Computed values

Calculations on N on O's site next to N on O's site in wurtzite ZnO (P63mc) (charge -1, spin 1/2, about Cs symmetry, nucleus: Zn with 2 N at 1.95 to 1.96 Å and 2 O at 2.01 Å, 1.95 Å from the atom with the most spin) with HSE06 hybrid DFT (remark: the isotropic part lacks core polarization) yield an isotropic ⁶⁷Zn hyperfine coupling a of -102 MHz and an axial ⁶⁷Zn hyperfine coupling b (A∥ = a + 2b) of 10.5 MHz.

With HSE06 hybrid DFT, we obtain for a missing indium atom paired with a gallium-on-zinc antisite in monoclinic Ga1 In1 O4 Zn1 (P2/m, #10) (Ga and Zn ordered in rows, charge -1, spin 1/2, on the In site with 6 O at a mean 2.19 Å, about Cs symmetry, nucleus: Zn with 5 O at 1.96 to 2.22 Å, 2.02 Å from the atom with the most spin) (remark: the isotropic part lacks core polarization) an isotropic ⁶⁷Zn hyperfine coupling a of -17.2 MHz and an axial ⁶⁷Zn hyperfine coupling b (A∥ = a + 2b) of 1.90 MHz.